Computed values

Sr3Ni6Si2P4 (Immm) by phonons alone in r2SCAN, at 300 K -> mean free path of electrons at 300 K in r2SCAN, with any correction for spin-orbit coupling 3.5 nm, phonon-limited resistivity at 300 K 48.99 μΩ cm
LaAg2Al3 (P6/mmm) by phonons alone in r2SCAN, at 300 K -> mean free path of electrons at 300 K in r2SCAN, with any correction for spin-orbit coupling 11.8 nm, phonon-limited resistivity at 300 K 17.51 μΩ cm
titanium aluminum carbide Ti₃AlC₂ (P6₃/mmc) by phonons alone in r2SCAN, at 300 K -> mean free path of electrons at 300 K in r2SCAN, with any correction for spin-orbit coupling 12.2 nm, phonon-limited resistivity at 300 K in r2SCAN, with any correction for spin-orbit coupling 16.91 μΩ cm
Ag-Zn compound AgZn₇ (Fm3̄m) by phonons alone in r2SCAN, at 300 K -> mean free path of electrons at 300 K in r2SCAN, with any correction for spin-orbit coupling 11.9 nm, phonon-limited resistivity at 300 K 7.04 μΩ cm
lanthanum indium silicide La₂InSi₂ (Pbam) by phonons alone in r2SCAN, at 300 K -> mean free path of electrons at 300 K in r2SCAN, with any correction for spin-orbit coupling 6.2 nm, phonon-limited resistivity at 300 K 58.78 μΩ cm
Zr-Mo-In compound Zr₂MoIn (P4/mmm) by phonons alone in r2SCAN, at 300 K -> mean free path of electrons at 300 K in r2SCAN, with any correction for spin-orbit coupling 5.6 nm, phonon-limited resistivity at 300 K 34.82 μΩ cm
La-Rh-Ga compound LaRhGa₄ (Cmcm) by phonons alone in r2SCAN, at 300 K -> mean free path of electrons at 300 K in r2SCAN, with any correction for spin-orbit coupling 6.6 nm, phonon-limited resistivity at 300 K 27.54 μΩ cm
HfTi4N4 (I4/m) by the Boltzmann equation for a metal (on r2SCAN's electron-phonon coupling, with PBEsol's spin-orbit correction) -> mean free path of electrons at 300 K in r2SCAN, with any correction for spin-orbit coupling 3.2 nm, phonon-limited resistivity at 300 K in r2SCAN, with any correction for spin-orbit coupling 42.88 μΩ cm, resistivity at 300 K of a square wire 8 nm wide in r2SCAN, with any correction for spin-orbit coupling 49.8 μΩ cm, Drude lifetime of the electrons at 300 K 6.84 fs, ratio of the highest to the lowest resistivity by direction in r2SCAN, with any correction for spin-orbit coupling 1.21, phonon-limited resistivity at 300 K along the best direction in r2SCAN, with any correction for spin-orbit coupling 37.89 μΩ cm